{"formula": "V_O in the a-HfO2/W(110) stack (two W(110) electrodes, O excess of 6.2 nm⁻²)", "case": "1.4 angstrom from the electrode's outer atomic plane at interface no. 2, bonding partners 1 Hf and 3 W, 8.8×10¹³ per square centimetre", "xc": "HSE06", "remark": "one site in one model; only its sign was checked against measurements", "shift of the electron barrier (positive if the effective work function rises) [eV]": 0.12}
{"formula": "Al on Zr's site in a stack of orthorhombic Hf0.5Zr0.5O2 between W(001) electrodes with 6.0 more O per nm²", "case": "7.5×10¹³ defects/cm² in orthorhombic Hf0.5Zr0.5O2, on a site with 7 O neighbors, 3.1 Å from the electrode's surface plane at interface 1", "xc": "LAK", "remark": "one site in one model; only its sign was checked against measurements", "shift of the electron barrier (positive if the effective work function rises) [eV]": -0.06}
{"formula": "O vacancy in a stack of monoclinic HfO2(001) sandwiched between TiN(111) electrodes", "case": "0.9 angstrom from the electrode's outer atomic plane at interface no. 2, bonding partners 1 Hf and 3 Ti, 6.3×10¹³ per square centimetre", "xc": "LAK", "remark": "one site in one model; only its sign was checked against measurements", "shift of the electron barrier (positive if the effective work function rises) [eV]": 0.02}
{"formula": "interstitial H in a stack of amorphous SiO2 between Mo(110) electrodes with 1.8 more O per nm²", "case": "3.8 Å inside the electrode from interface 1, 8.9×10¹³ per cm²", "xc": "PBEsol", "remark": "one site in one model; includes a wider rearrangement of the stack; only its sign was checked against measurements", "shift of the electron barrier (positive if the effective work function rises) [eV]": -0.03}